Calculated properties

compound  system  method  remark  principal ¹¹B hyperfine coupling constant of smallest magnitude [MHz]  intermediate-magnitude principal value of the ¹¹B hyperfine tensor [MHz]  principal ¹¹B hyperfine coupling constant with the largest absolute value [MHz]  part of the ¹¹B hyperfine constant a_iso due to core-electron spin polarization [MHz]
cubic BN  nitrogen–boron divacancy (V_{N}–V_{B}), charge +1, spin 1/2, about Cs symmetry, nucleus: B with 4 N at 1.52 to 1.58 Å, 1.52 Å from the atom with the most spin, mean of 2 alike  hybrid DFT (HSE06)  in a test radical the isotropic part was over 25% off the all-electron value  -12.4  -21.3  -22.0  1.66